DFT-PBEsol predicts that the band of the twist of CH2 bonded to C and N (mixed with the wag of CH2 bonded to C and N; the higher in wavenumber of 2 such; one mode per cell) at the reacting site before the step O-SiH2(NEt2)* + H2O → O-SiH2(OH)* + HNEt2 (earlier: SiH2(NEt2)2 binds at O-H and loses NEt2 as HNEt2) on amorphous InGaZnO4 with 6.9 OH per nm² (1.2 nm² cell) (remark: not checked against measurements; one small patch, and a learned potential made the glass) has an infrared intensity (per cell, field normal to the surface) of 0.0 km/mol.

HSE06 on r2SCAN geometries predicts that an O atom (bonded to 3 In and 1 Zn; 4.00 Å from the defect) at two interstitial H from a split H2 (charge 0; as one H on metal and a hydroxyl; the metals nearest to either H are Zn at 1.7 Å, In at 2.1 Å, In at 2.6 Å, In at 2.8 Å and In at 2.9 Å) in indium zinc oxide (amorphous, 2 In per 1 Zn) (remark: such values missed their lab check; a learned potential made the glass) has a quadrupole coupling C_Q of ¹⁷O of 3.14 MHz.

DD-r2SCAN gives Na on the Al site in aluminium nitride (net spin 2 μB at charge +2 and 3 μB at charge +1) (remark: the spin is unsure; may be a broken-symmetry spin state; the carrier changes its orbital on the way; such barriers missed their lab check, and real ones can be far lower) a classical capture barrier from the configuration-coordinate curves (hole capture at charge +1) of 0.00 eV and a Marcus capture barrier (hole capture at charge +1) of 0.00 eV.

ωB97M-V//ωB97X-D3(BJ) predicts that the precursor complex in the gas-phase ligand metathesis of SiH2ClCH3 with BH3 giving SiH3Cl and BH2CH3 (singlet) (remark: not checked against measurements) has an enthalpy at 298 K relative to the separated reactants of -56.2 kJ/mol.